First-principles data

the bands' velocities (r2SCAN, with PBEsol's spin-orbit correction) predicts that rhombohedral Sn2Te3 (tin telluride) (R-3m, #166) has a Drude plasma frequency from r2SCAN, SOC-corrected where applicable of 3.36 eV.

r2SCAN with independent particles and HSE06's gap, at 589 nm gives rhombohedral Sc2O3 (scandium oxide) (R-3c, #167) a double refraction at 589 nm (if that is longer than the direct-gap wavelength) of 0.068 and a n at 589 nm (for ħω < direct E_g) of 2.03.

hybrid DFT (HSE06) predicts that AgSbTe (C2/m) has a volume per atom of 29.9 Å³ per atom.

r2SCAN+rVV10 gives the (201) surface plane of monoclinic Na7Cd5 intermetallic (C2/m, #12) a surface formation energy of 0.37 J m⁻².

DFT (r2SCAN) gives Nb2AlC MAX phase (P63/mmc, #194) a r2SCAN plasma frequency of 4.76 eV, an electrical resistivity of a square nanowire 8 nm wide at 300 K (r2SCAN) of 20.6 uOhm cm, a phonon-limited resistivity at 77 K from the Ziman formula (r2SCAN) of 1.56 uOhm cm, an electron transport lifetime τ_tr at 300 K (Drude model, r2SCAN) of 13.3 fs, a phonon-limited temperature coefficient of resistivity α (r2SCAN, 300 K) of 0.425 % per K and a ratio of the largest to the smallest principal resistivity calculated with r2SCAN of 5.05.

r2SCAN+rVV10 gives orthorhombic Na2CdS2 (sodium cadmium sulfide) (Ibam, #72) a crystal density of 3.20 g cm⁻³, a decomposition energy ΔE_d (compound minus competing phases) of 47 meV/atom and an E_coh of 3.01 eV/atom.

AMSET (on r2SCAN's bands) predicts that cubic Zn2Ge3O8 (P4332, #212) (wavelength: 248, thickness: 2000, diameter: 80, bias: 5, gap: HSE06, bands: semilocal, electron mobility: 70) (remark: with an input set by hand) has a photodiode hole mobility μ_h of 9.2 cm²/(V s).

HSE06, on the structure from r2SCAN+U, of the electrons alone, at long wavelengths gives monoclinic Mg4Fe3GaO4(BO3)4 (Pm, #6) a refractive index n of 1.870 and a Δn of 0.058.

r2SCAN+rVV10 gives cubic CuZn3Te4 (copper zinc telluride) (P-43m, #215) a crystal density of 5.90 g cm⁻³, a decomposition energy ΔE_d (compound minus competing phases) of 38 meV/atom, an E_coh of 2.78 eV/atom and a DOS at the Fermi level of 0.40 per eV per atom.

hybrid DFT (HSE06) predicts that GaN (gallium nitride) has an assured valence-band density of states effective mass at the HSE06 level of 2.36 m₀.

Meep, on r2SCAN gives pyrite-type NiAs2 (Pa-3) an extinction ratio of the wire grid at 193 nm of 13.6 dB and a transmission of the wire grid at 193 nm of 27 %.

DFT (r2SCAN) gives orthorhombic MgSc2S3 (magnesium scandium sulfide) (Immm, #71) (spin-orbit: if heavy) a lowest principal value of ρ_e-ph at 300 K from r2SCAN with any correction for spin-orbit interaction of 27.57 uOhm cm, a maximum-to-minimum directional resistivity ratio from r2SCAN with any spin-orbit coupling correction of 3.11, a Ziman resistivity ρ_e-ph at T = 77 K (r²SCAN plus SOC correction, if any) of 5.83 uOhm cm, a temperature coefficient of resistivity (TCR) due to electron-phonon scattering at 300 K of 0.367 % per K, an electron transport relaxation time τ_tr at 300 K (Drude model, r2SCAN, incl. any SOC correction) of 6.4 fs and a Drude plasma frequency from r2SCAN, SOC-corrected where applicable of 4.39 eV.

hybrid DFT (HSE06) predicts that CrSnSbO6 (P42nm) has a phonon mean free path at 50% cumulative lattice thermal conductivity at 300 K (BTE, HSE06) of 132.9 nm and a proportion of heat-carrying phonon scattering due to 4-phonon interactions at 300 K (Peierls-Boltzmann equation, HSE06 hybrid functional) of 2.4 %.

r2SCAN+rVV10 predicts that tetragonal NdGaSb2 (neodymium gallium antimonide) (I-42d, #122) has an enthalpy of formation of -0.78 eV/atom.

r2SCAN+rVV10 predicts that the (111) surface of Cs2PSe5 (P-1) has a surface formation energy of 0.23 J m⁻².

DFT (r2SCAN) gives the (101) surface plane of tetragonal Mn7Pd9 intermetallic (I4/mmm, #139) a surface formation energy of 1.82 J m⁻².